DFT results

r²SCAN+rVV10 gives a slab model of the monoclinic Hf0.5Zr0.5O2 (111) surface (P21/c, free-standing, 5 cation layers) (Hf and Zr ordered on alternate planes, 1 peroxide-forming O added to each side of the 49 Å² slab cell) (remark: not checked against measurements) a mean cation Bader charge in cation layer 1 (counted from the face with the higher vacuum level) of 2.63 e, a mean cation Bader charge in cation layer 2 (counted from the face with the higher vacuum level) of 2.66 e, a mean cation Bader charge in cation layer 3 (counted from the face with the higher vacuum level) of 2.66 e, a mean cation Bader charge in cation layer 4 (counted from the face with the higher vacuum level) of 2.67 e and a mean cation Bader charge in cation layer 5 (counted from the face with the higher vacuum level) of 2.64 e.